We ran r2SCAN on the O-P pair (interstitial O and P on Mo's site) in molybdenum [Im-3m] (supercell of 108 sites, d_pair = 1.81 Å, no host neighbors in common, CN(O–Mo) = 5) and found that its distance of the phosphorus atom from its nominal lattice position is 0.63 angstrom.